Simulation summary

[WC] rhombohedral gallium indium oxide (GaIn3O6) in R3 (remark: doubtful: it includes the strain energy of another functional's geometry): formation energy = -1.66 eV/atom
[PET-MAD-S 1.6 (machine-learned potential)] trigonal Cd2STe in P3m1, P3m1 order with 12% unlike pairs: formation energy = -0.66 eV/atom
[TPSS] tetragonal HfMoN2F2 in P-4m2: formation energy = -1.53 eV/atom
[MACE-MPA-0 (machine-learned potential)] hexagonal Ni6BSn2 in P-62m: formation energy = -0.17 eV/atom
[rev-vdW-DF2] tetragonal cadmium tin copper oxide (CdSn3Cu2O6) in P4mm: formation energy = -1.03 eV/atom
[DFT (PBEsol)] cubic Ru-Fe-V compound Ru2FeV in Fm-3m: formation energy = -0.06 eV/atom
[DFT (r2SCAN)] ScBP2 in Amm2 (remark: doubtful: it includes the strain energy of another functional's geometry): formation energy = -0.49 eV/atom
[DFT (PBE)] zinc-blende SiGe: formation energy = 0.04 eV/atom
[r2SCAN+rVV10] rhombohedral Ge2Bi2STe4 in R3m (remark: doubtful: it includes the strain energy of another functional's geometry): formation energy = -0.14 eV/atom
[PW91] Re3S5Se, two-dimensional (2D) nanosheet (remark: doubtful: it includes the strain energy of another functional's geometry): formation energy = -0.30 eV/atom
[PW91] B2 ruthenium monosilicide: formation energy = -0.56 eV/atom; vs experiment: RuSi (phase not stated): formation enthalpy -67 kJ/mol (298 K)
[PBE+U] orthorhombic gadolinium tungsten carbide (GdWC4) in Pbam: formation energy = 0.39 eV/atom
[MACE-MPA-0 (machine-learned potential)] tetragonal barium titanium ruthenium oxide (Ba2TiRuO6) in P4/mmm: formation energy = -2.56 eV/atom
[SevenNet-l3i5 (machine-learned potential)] monoclinic magnesium zinc aluminum oxide (MgZnAl4O8) in Cm: formation energy = -2.66 eV/atom
[DFT (PBEsol)] Ga2PSb in R3m: formation energy = -0.18 eV/atom
[MACE-MPA-0 (machine-learned potential)] rhombohedral CSi3 in R3m: formation energy = 0.24 eV/atom
[DFT (LDA)] orthorhombic ScBN2 in Pmm2 (remark: doubtful: it includes the strain energy of another functional's geometry): formation energy = -1.07 eV/atom
[PET-MAD-S 1.6 (machine-learned potential)] orthorhombic AsGaAlP3 in Imm2: formation energy = -0.15 eV/atom
[revPBE] Ba2LaTi3O9 in P-3m1 (remark: doubtful: it includes the strain energy of another functional's geometry): formation energy = -3.09 eV/atom
[DFT (PBEsol)] rhombohedral GaAlAsSb in R3m (remark: doubtful: it includes the strain energy of another functional's geometry): formation energy = -0.22 eV/atom
[LAK] monoclinic VNi3GeSi3 in Pm (remark: doubtful: it includes the strain energy of another functional's geometry): formation energy = -0.19 eV/atom
[DFT (PBE)] orthorhombic SnSi3O8 in Fmm2: formation energy = -2.30 eV/atom
[DFT (PBEsol)] Sr2PdZnO4 in P4/mmm: formation energy = -1.71 eV/atom
[DFT (PBEsol)] rhombohedral yttrium scandium indium nitride (YSc2InN4) in R3m (remark: doubtful: it includes the strain energy of another functional's geometry): formation energy = -1.48 eV/atom
[PET-OMat-S (machine-learned potential)] MgCd2ZnS4 in Pm: formation energy = -0.87 eV/atom
[SCAN] Hf3MoSi4 in Pm (remark: doubtful: it includes the strain energy of another functional's geometry): formation energy = -0.61 eV/atom
[PET-OMAD-S (machine-learned potential)] monoclinic Ga2InBAs4 in Pm: formation energy = -0.06 eV/atom
[PET-OMat-S (machine-learned potential)] V5SnN6 in C2/m: formation energy = -0.58 eV/atom
[MACE-MPA-0 (machine-learned potential)] tetragonal nickel indium tin antimonide (Ni2In2SnSb) in P-4m2: formation energy = -0.15 eV/atom
[DFT (PBE)] GeHf2O6 in C222: formation energy = -2.72 eV/atom
[DFT (PBEsol)] Ge5Si3 in R3m: formation energy = 0.01 eV/atom
[vdW-DF] monoclinic Al2PAs in Cm (remark: doubtful: it includes the strain energy of another functional's geometry): formation energy = -0.70 eV/atom